PET-MAD-S 1.6 (machine-learned potential) run on Au-In-Al compound Au3InAl [#11] (remark: without LO-TO splitting) finished: highest zone-center phonon = 282 cm-1
SevenNet-0 (machine-learned potential) run on V-Mo compound VMo8 [#139] (remark: without LO-TO splitting) finished: highest zone-center phonon = 187 cm-1
PBEsol run on Na2Tl3Br5 [C2/m] (remark: without LO-TO splitting) finished: highest zone-center phonon = 150 cm-1
SevenNet-0 (machine-learned potential) run on Pt2NiCuAl6 [P3m1] (remark: without LO-TO splitting) finished: highest zone-center phonon = 318 cm-1